How well do first-principles methods describe rhombohedral BaTiO3?

Static dielectric constant: calculated: r²SCAN+D3(BJ)-ATM 43.48; DFT-LDA 82.14; RPBE 26.97; DFT (PBEsol) 49.29; r2SCAN meta-GGA 38.8; DFT (PBE) 31.48; HSE06 hybrid DFT 35; r²SCANh 36.7 | expt.: 500 (trigonal perovskite, 173 to 203 K, approximate, below 100 MHz)